Calculated properties

According to DFT (r2SCAN), PrNiAs₂ (Cmme) (remark: 4f moments left out) has a net magnetic moment μ of 0.00 μB/atom. At the r²SCAN+rVV10 level, Ba₅W₂O₁₁ (C2/m) shows a net magnetic moment μ of 0.00 μB/atom. At the r²SCAN+rVV10 level, Bi₂MgS₄ (R-3m) shows a net magnetic moment μ of 0.00 μB/atom. At the DFT (r2SCAN) level, KAg₃S₂ (R-3m) shows a net magnetic moment μ of 0.00 μB/atom. At the rev-vdW-DF2 level, TlAc₂I₂ (P-3m1) shows a net magnetic moment μ of 0.00 μB/atom. At the DFT (r2SCAN) level, KNaCd₂F₆ (Pmc2₁) shows a net magnetic moment μ of 0.00 μB/atom. At the DFT (r2SCAN) level, YNbSi (I4/mmm) shows a net magnetic moment μ of 0.00 μB/atom. At the r²SCAN+rVV10 level, Ca2PCl (Fd-3m) shows a net magnetic moment μ of 0.00 μB/atom. According to DFT (r2SCAN), LaLuMg₂ (Fm-3m) has a net magnetic moment μ of 0.00 μB/atom. At the DFT (r2SCAN) level, Pt₄Cd₄Si (Cmmm) shows a net magnetic moment μ of 0.00 μB/atom. According to DFT (r2SCAN), ScSiS₃ (R-3) has a net magnetic moment μ of 0.00 μB/atom. At the r²SCAN+rVV10 level, BaLaI₅ (P2₁/m) shows a net magnetic moment μ of 0.00 μB/atom. According to DFT (r2SCAN), PtPb (P6/mmm) has a net magnetic moment μ of 0.00 μB/atom. At the DFT (r2SCAN) level, NaLiCl₂ (R-3m) shows a net magnetic moment μ of 0.00 μB/atom. According to r²SCAN+rVV10, Na₃HoCl₆ (P2₁/c) (remark: 4f moments left out) has a net magnetic moment μ of 0.00 μB/atom. According to DFT (PBE), BaSrPtAg (Pmmn) has a net magnetic moment μ of 0.00 μB/atom. At the DFT (r2SCAN) level, Rh2GeSi (P21/m) shows a net magnetic moment μ of 0.00 μB/atom. At the DFT (r2SCAN) level, Sr2Pt2In (C2/c) shows a net magnetic moment μ of 0.00 μB/atom. At the DFT (r2SCAN) level, W₂Si₃ (I4/mmm) shows a net magnetic moment μ of 0.00 μB/atom. According to DFT (PBE), KLaIr₄Ga₄ (P4/mmm) has a net magnetic moment μ of 0.00 μB/atom. According to DFT (r2SCAN), 2H-CuInO2 (P63/mmc) has a net magnetic moment μ of 0.00 μB/atom. According to rev-vdW-DF2, tetragonal CaTiO3 (I4/mcm) has a net magnetic moment μ of 0.00 μB/atom. According to r²SCAN+rVV10, 1T-Gd₂CBr₂ (remark: the magnetic order is undecided) has a net magnetic moment μ of 2.80 μB/atom. At the r²SCAN+rVV10 level, BaAu₂SnS₄ (I222) shows a net magnetic moment μ of 0.00 μB/atom.